First-principles data

Crystal & System & Functional & Hf–N distance to the leaving group [Å] & Absolute value of the imaginary frequency [1/cm] & Internuclear distance of the nascent Hf–O bond [Å] & Forming bond–leaving group bond angle [°] \\
\hline
the first transition state in the aqueous cleavage of the Hf-N bond of HfF3-NH2 (a cluster model of the oxidised surface of a nitride of Hf) by H2O2 (keeping its O-O bond) & 3 further explicit waters, etchant at 1 mol/L, a path on which the metal first binds the new group; at this point: Hf-O forms & B3LYP-D4/C-PCM & 2.375 & 84 & 2.965 & 62 \\